Calculated properties

Compound  Symmetry  System  Method  E$_{form}$ [eV]
intermetallic Co$_4$NiCu$_3$  No. 166  neutral missing nickel atom, pure-element reservoirs, 32-atom supercell  PET-OMat-S (machine-learned potential)  1.36